Simulation summary

Q: What does DFT (r2SCAN) give for monoclinic Cs₂Ac₂SeS₃ (space group Pm) (uniaxial strain ∥ [100]: +1.6%, transverse dimensions constant) (remark: without LO-TO splitting)?
A: The highest Γ-point phonon frequency is 228 cm-1.